Calculated properties

Calculations on CuLi6B4O10 (P-1, No. 2) with r2SCAN shifted to the HSE06 gap yield a refractive index at long wavelengths of 1.58, an electronic permittivity of 2.49, a refractive index at 589 nm of 1.59, a birefringence at long wavelengths of 0.129, a birefringence at 589 nm of 0.138 and a Abbe number of 63. Calculations on Ti3O3N2 (Cm) with DFT (r2SCAN) yield an elastic constant (C46) of 0.7 GPa. Calculations on Ni2HfSnO6 (R3) with r2SCAN+U yield an electron density of states mass of 0.35 m_e, an effective density of conduction states at 300 K of 5.1e+18 per cm³, a distance to the next conduction band of its spin of 0.59 eV, a distance to the conduction bottom of the other spin of 0.01 eV, a hole mass of 4.7 m_e and a hole density of states mass of 12 m_e. With r2SCAN shifted to the HSE06 gap, we obtain for Ac3YP2N6 (P-3m1, No. 164) a refractive index at long wavelengths of 2.58, an electronic permittivity of 6.63, a refractive index at 589 nm of 2.80, a birefringence at long wavelengths of 0.043, a birefringence at 589 nm of 0.035 and an onset of direct absorption at 1 per μm of 2.36 eV. With DFT (r2SCAN), we obtain for NiLa5 (Cmcm, No. 63) a formation energy of -0.04 eV per atom. With r2SCAN+rVV10 shifted to the HSE06 gap, we obtain for SbSe2 (C2/m, No. 12) a refractive index at long wavelengths of 3.53, an electronic permittivity of 12.5, a refractive index at 589 nm of 4.40, a birefringence at long wavelengths of 0.715, a birefringence at 589 nm of 1.427 and an onset of direct absorption at 1 per μm of 1.35 eV. With r2SCAN+rVV10, we obtain for LaCaPS (R3m, No. 160) a quadrupole coupling size (La) of 10.9 MHz, a highest NQR line (La) of 2.33 MHz, a field gradient Vzz (P) of 1.04 ×10²¹ V/m², a field gradient's asymmetry (P) of 0.00, a field gradient Vzz (S) of -1.05 ×10²¹ V/m² and a field gradient's asymmetry (S) of 0.00. Calculations on Zn5Ag5Ba2 (Amm2, No. 38) with DFT (r2SCAN) yield an absorption of a small sphere in water (400 to 700 nm) of 23 μm²/μm³ and an absorption of a small sphere in water (700 to 1350 nm) of 4.2 μm²/μm³. Calculations on Sc2Ra3O5F2 (I4/mmm, No. 139) with DFT (r2SCAN) yield an energy above hull of 0.0 meV/atom, a cohesive energy of 5.93 eV/atom, a density of 7.33 g/cm³ and a formation energy with spin-orbit coupling of -3.562 eV/atom. Calculations on SrGeRuO6 (P-31c, No. 163) with r2SCAN shifted to the HSE06 gap yield a refractive index at 589 nm (across c) of 2.52 and a refractive index at 589 nm (along c) of 2.26. Calculations on Sr4PdPt (P4/mmm) with DFT (r2SCAN) yield a colour CIELAB (L*) of 87, a colour CIELAB (a*) of -14, a colour CIELAB (b*) of 29 and a colour CIELAB (C*) of 32. With DFT (r2SCAN), we obtain for Al2FeTi2 (I4_1/amd, No. 141) a colour CIELAB (L*) of 80, a colour CIELAB (a*) of 2, a colour CIELAB (b*) of 1 and a colour CIELAB (C*) of 2.